First-principles data

Zr₃La (#25) by rMS-RPBEl -> N(E) within ~0.2 eV of EF 1.220 states/eV per atom, average band velocity magnitude at EF 2.805 10⁵ m/s
ordered LaZn₀.₅Cd₀.₅ (#25), using the La₂ZnIn cell parameters by BLYP -> N(E) within ~0.2 eV of EF 1.166 states/eV per atom, average band velocity magnitude at EF 2.675 10⁵ m/s
AlZr₄ (#87) by GGA-PBEsol -> N(E) within ~0.2 eV of EF 1.238 states/eV per atom, shear modulus (VRH average) 36.48 GPa, aggregate Young's modulus Y (VRH) 97.64 GPa, C11 132.0 GPa, C12 89.84 GPa, C13 85.18 GPa
WVNb (#164), +3.6% [0001]/[1-100] shear strain by r2SCAN+SOC -> N(E) within ~0.2 eV of EF 1.083 states/eV per atom, elastic strain energy 3.207 meV/atom, shear stress component 2.075 GPa
Zn₆YSb (#123) by optPBE-vdW -> N(E) within ~0.2 eV of EF 0.457 states/eV per atom
MoNi4 (I4/m) by r2SCAN+rVV10 -> N(E) within ~0.2 eV of EF 0.973 states/eV per atom
RuCa₂N₂ (#139) by r²SCAN (remark: doubtful) -> N(E) within ~0.2 eV of EF 0.427 states/eV per atom
Co₄CuNb (#216) by LDA -> N(E) within ~0.2 eV of EF 1.464 states/eV per atom, spin polarization near EF -54.47 %, max. atomic spin moment ms 0.786 Bohr magnetons
NiScMg (#63) by GGA-PBEsol -> N(E) within ~0.2 eV of EF 0.733 states/eV per atom, shear modulus (VRH average) 34.90 GPa, aggregate Young's modulus Y (VRH) 91.95 GPa, Drude ħω_p (rms average over x, y and z) 4.204 eV, (ρλ)_avg over directions 12.33 10⁻¹⁶ Ω m², Poisson's ratio (Voigt–Reuss–Hill average) 0.318
CuAu2BiIn (P3m1) by r²SCAN -> N(E) within ~0.2 eV of EF 0.329 states/eV per atom, C11 101.3 GPa, C12 82.90 GPa, C13 68.94 GPa, C33 90.26 GPa, C44 -3.25 GPa
TaHf₃As (#221) by r²SCAN -> N(E) within ~0.2 eV of EF 0.531 states/eV per atom
Pd₂Ni₃Co (#156), using the CoNi₃Cu₂ cell parameters by HSEsol -> N(E) within ~0.2 eV of EF 0.480 states/eV per atom, spin polarization near EF -47.39 %, max. atomic spin moment ms 1.972 Bohr magnetons
ordered Zr₁.₅Hf₀.₅N (#38), using the Zr₃TiN₂ cell parameters by MS-PBEl -> N(E) within ~0.2 eV of EF 0.468 states/eV per atom
YLa₂Ag (#99) by HISS+SOC -> N(E) within ~0.2 eV of EF 1.062 states/eV per atom, average band velocity magnitude at EF 3.316 10⁵ m/s
AlAgZr₂ (#123) by OFR2 -> N(E) within ~0.2 eV of EF 0.839 states/eV per atom, average band velocity magnitude at EF 3.677 10⁵ m/s
Ti4InGeC2 (P-6m2) by LDA -> N(E) within ~0.2 eV of EF 0.411 states/eV per atom
Ni₂Re (#63) by LDA -> N(E) within ~0.2 eV of EF 0.753 states/eV per atom
Ni₂TiHfGe₄ (#99), P = 10 GPa by PBEsol+SOC -> N(E) within ~0.2 eV of EF 0.649 states/eV per atom
IrPt₅Si₃ (#38) by MS-B86bl -> N(E) within ~0.2 eV of EF 0.440 states/eV per atom
MnP-type NiSi (Pnma) by GGA-PBEsol -> N(E) within ~0.2 eV of EF 0.265 states/eV per atom
HfY₂Mg₃ (#123) by PBEsol+SOC -> N(E) within ~0.2 eV of EF 1.059 states/eV per atom
GaCu₂Mg (#123), +3.6% [100]/[001] shear strain by r2SCAN+D3(BJ) -> N(E) within ~0.2 eV of EF 0.236 states/eV per atom, average band velocity magnitude at EF 11.30 10⁵ m/s, elastic strain energy 4.184 meV/atom, shear stress component 2.735 GPa
Al₅CuY₃ (#189) by HISS+SOC -> N(E) within ~0.2 eV of EF 0.336 states/eV per atom
Hf2Zr2N3 (I4/mmm) by optB86b-vdW -> N(E) within ~0.2 eV of EF 0.473 states/eV per atom
Ga₂FeSi (#194) by HISS -> N(E) within ~0.2 eV of EF 0.264 states/eV per atom
VNb₂Zr₂N₅ (#156) by HSE -> N(E) within ~0.2 eV of EF 0.279 states/eV per atom
ZnPd₇ (#225), using the Au₇Zn cell parameters by GGA-PBEsol -> N(E) within ~0.2 eV of EF 1.771 states/eV per atom
AlCu₂Pt (#216) by r²SCAN -> N(E) within ~0.2 eV of EF 0.303 states/eV per atom, average band velocity magnitude at EF 10.63 10⁵ m/s
Zr2AlO (P63/mmc) by SCAN -> N(E) within ~0.2 eV of EF 0.589 states/eV per atom
Ti3MoSi2 (Fmm2), +1% uniaxial strain along [010] by GGA-PBEsol -> N(E) within ~0.2 eV of EF 0.773 states/eV per atom, elastic strain energy 1.374 meV/atom, uniaxial stress (tension positive) 2.845 GPa
NiGe (#129), -4.5% biaxial strain parallel to (110), zero out-of-plane strain by r²SCAN -> N(E) within ~0.2 eV of EF 0.276 states/eV per atom, average band velocity magnitude at EF 6.220 10⁵ m/s, elastic strain energy 80.26 meV/atom, mean biaxial stress (tension positive) -25.23 GPa
AlBeB (#216) by AM05 -> N(E) within ~0.2 eV of EF 0.041 states/eV per atom